First-principles data

formula & symmetry & theory & bulk modulus [GPa] & experiment \\
\hline
hcp Pd & P63/mmc & DFT (PBEsol) & 202 & Pd (Fm-3m): bulk modulus = 180.8 GPa (298 K, isothermal) \\